Simulation summary

- zinc-blende BP (F-43m), interstitial Co: DFT (r2SCAN) shortest Co–B separation, defect charge +1 2.03 Å